DFT results

compound & system & theory & remark & in-plane IR intensity per cell (x + y) [km/mol] \\
\hline
low-cristobalite SiO$_{2}$(101) (single-silanol coverage: 4.9 nm⁻²) & band of the Si-O stretch of O bonded to Hf and Si (mixed with the Hf-O stretch of O bonded to Hf and Si; one mode per cell) at the reacting site before the step O-HfCl3* + H2O → O-HfCl2(OH)* + HCl (earlier: HfCl4 binds at O-H and loses Cl as HCl), slab model with a cell area of 1.6 nm² & PBEsol & not checked against measurements; rough, from few k-points & 300 \\
fully H-covered Si(111) surface (one terminal H per first-layer Si) & band of the rock of CH3 bonded to C (mixed with the C-C stretch of CH3 bonded to C; the higher in wavenumber of 2 such; 3 modes per cell) at the reacting site after the step Si-H* + Hf(NEtMe)4 → Si-Hf(NEtMe)3* + HNEtMe, slab model with a cell area of 1.2 nm² & PBEsol & not checked against measurements; the product may have lower forms; rough, from few k-points & 5.5 \\